Calculated properties

Q: What does ωB97M-V//ωB97X-D3(BJ) give for gaseous NtBu⁻ (anion of: tert-butylnitrene)?
A: The multiplicity of the electronic ground state is 2.

Q: What does ωB97M-V//ωB97X-D3(BJ) give for gaseous SiH3?
A: The ground-state spin multiplicity (2S+1) is 2.

Q: What does ωB97M-V//ωB97X-D3(BJ) give for gaseous MoSCl (name: chlorosulfidomolybdenum)?
A: The multiplicity of the electronic ground state is 4.

Task: estimate the ωB97M-V//PBE0-D3(BJ) result for gaseous CuO.
Answer: ground-state spin multiplicity (2S+1) 2

Q: What does ωB97M-V//ωB97X-D3(BJ) give for gaseous RuO2⁺ (cation of: ruthenium dioxide)?
A: The multiplicity of the electronic ground state is 2.

Task: estimate the ωB97M-V//PBE0-D3(BJ) result for gaseous MoF.
Answer: ground-state spin multiplicity (2S+1) 6

Task: estimate the ωB97M-V//ωB97X-D3(BJ) result for gaseous RuCpCl(CO)2⁻ (anion of: dicarbonylchloro(cyclopentadienyl)ruthenium).
Answer: multiplicity of the electronic ground state 2

Task: estimate the ωB97M-V//ωB97X-D3(BJ) result for gaseous WHF3⁻ (anion of: trifluorohydridotungsten) (remark: a ground state's spin is unsure).
Answer: multiplicity of the electronic ground state 2

Q: What does ωB97M-V//PBE0-D3(BJ) give for gaseous Ni(acnac)2 (acnac: 4-methylamino-3-penten-2-onato) (remark: a ground state's spin is unsure)?
A: The ground-state spin multiplicity (2S+1) is 3.

Q: What does ωB97M-V//ωB97X-D3(BJ) give for gaseous MoCpH (name: (cyclopentadienyl)hydridomolybdenum) (remark: a ground state's spin is unsure)?
A: The multiplicity of the electronic ground state is 3.

Q: What does ωB97M-V//ωB97X-D3(BJ) give for gaseous WFCl2 (name: dichlorofluorotungsten)?
A: The multiplicity of the electronic ground state is 4.

Q: What does ωB97M-V//ωB97X-D3(BJ) give for gaseous Mo(NH2NH)Cl3?
A: The ground-state spin multiplicity (2S+1) is 3.

Task: estimate the ωB97M-V//ωB97X-D3(BJ) result for gaseous Rh(EtCp)⁺ (cation of: (ethylcyclopentadienyl)rhodium).
Answer: multiplicity of the electronic ground state 2

Task: estimate the ωB97M-V//ωB97X-D3(BJ) result for gaseous RhCp(thf) (name: (cyclopentadienyl)(tetrahydrofuran)rhodium).
Answer: multiplicity of the electronic ground state 3

Task: estimate the ωB97M-V//ωB97X-D3(BJ) result for gaseous TeCl3⁻ (anion of: tellurium trichloride).
Answer: multiplicity of the electronic ground state 1

Task: estimate the ωB97M-V//ωB97X-D3(BJ) result for gaseous As(OEt) (name: ethoxoarsenic).
Answer: multiplicity of the electronic ground state 3

Task: estimate the ωB97M-V//ωB97X-D3(BJ) result for gaseous IrMe(CO) (name: carbonyl(methyl)iridium).
Answer: multiplicity of the electronic ground state 1

Q: What does ωB97M-V//ωB97X-D3(BJ) give for gaseous OtBu⁺ (rearranged, cation of: tert-butoxyl radical)?
A: The multiplicity of the electronic ground state is 1.

Task: estimate the ωB97M-V//ωB97X-D3(BJ) result for gaseous Hf(CH3NCH2)(N(CH3)2)3.
Answer: ground-state spin multiplicity (2S+1) 2

Q: What does ωB97M-V//ωB97X-D3(BJ) give for gaseous Ru(OH)2⁺ (cation of: dihydroxoruthenium) (remark: a ground state's spin is unsure)?
A: The multiplicity of the electronic ground state is 4.

Q: What does ωB97M-V//ωB97X-D3(BJ) give for gaseous Si(O)(OSiH3)3?
A: The ground-state spin multiplicity (2S+1) is 2.

Q: What does ωB97M-V//ωB97X-D3(BJ) give for gaseous AlPhCl⁻ (anion of: chloro(phenyl)aluminium)?
A: The multiplicity of the electronic ground state is 1.

Task: estimate the ωB97M-V//ωB97X-D3(BJ) result for gaseous PtS2⁻ (anion of: platinum disulfide) (remark: spin-contaminated).
Answer: multiplicity of the electronic ground state 2

Task: estimate the ωB97M-V//ωB97X-D3(BJ) result for gaseous Ta(OMe) (name: methoxotantalum).
Answer: multiplicity of the electronic ground state 3